First-principles data

diamond-cubic Ge in Fd-3m, (111) surface, 6.6 Å film, hydrogen-capped by LDA => surface energy relative to the bulk and H2 molecules 0.161 J/m²
Si(111), film thickness: 15.7 Å, termination: H by RPBE (remark: doubtful: it includes the strain energy of another functional's geometry) => surface energy relative to the bulk and H2 molecules 0.096 J/m²